DFT results

Sr3(BO3)2 (R-3c) by DFT (PBEsol) => density 4.34 g/cm³, energy above competing phases -76 meV/atom
La2ThScNi4 (P21/m) by r2SCAN meta-GGA => density 7.83 g/cm³, energy above competing phases 26 meV/atom, cohesive energy 4.89 eV/atom, states at Fermi level 0.79 per eV per atom
Co16Si15As (R3) by r2SCAN meta-GGA => density 6.87 g/cm³, energy above competing phases 156 meV/atom, cohesive energy 4.95 eV/atom, states at Fermi level 0.32 per eV per atom
Ru<sub>3</sub>Ir (R-3m) by r2SCAN meta-GGA => density 15.04 g/cm³, cohesive energy 6.52 eV/atom, states at Fermi level 0.79 per eV per atom
SmTiO<sub>2</sub>N (Pmc2<sub>1</sub>) by r2SCANh => density 6.93 g/cm³
Rb<sub>2</sub>Ti<sub>6</sub>O<sub>6</sub>N<sub>3</sub> (P-31m) by r2SCAN meta-GGA => density 4.71 g/cm³, energy above competing phases 30 meV/atom, cohesive energy 6.11 eV/atom, states at Fermi level 0.37 per eV per atom
LaVO<sub>4</sub> (P2<sub>1</sub>/c), treated as non-magnetic by r2SCAN+rVV10 => density 5.11 g/cm³, cohesive energy 6.74 eV/atom
LaOs<sub>2</sub>B<sub>2</sub> (Fddd) by r2SCAN+rVV10 => density 11.77 g/cm³, energy above competing phases -62 meV/atom, cohesive energy 7.30 eV/atom, states at Fermi level 0.31 per eV per atom
Ga<sub>3</sub>Al<sub>2</sub>O<sub>6</sub>(AsO<sub>4</sub>) (R-3) by r2SCAN+rVV10 => density 5.18 g/cm³, energy above competing phases 79 meV/atom, cohesive energy 5.30 eV/atom
NiMoO<sub>4</sub> (R-3) by r2SCAN+U+rVV10 => density 4.58 g/cm³, energy above competing phases 94 meV/atom
In<sub>2</sub>(CN<sub>2</sub>)<sub>3</sub> (P6<sub>3</sub>/mcm) by r2SCAN meta-GGA => density 3.79 g/cm³, energy above competing phases 68 meV/atom, cohesive energy 5.09 eV/atom
K6Fe6SnSi17O48 (P1) by r2SCAN+U => density 2.78 g/cm³